When PdAu in I4$_{1}$/amd is calculated with r2SCAN meta-GGA, the G is 47 GPa and the E is 129 GPa.
When Hf$_{2}$Ta$_{2}$C$_{2}$AsP in Pm is calculated with r2SCAN meta-GGA, the G is 147 GPa and the E is 359 GPa.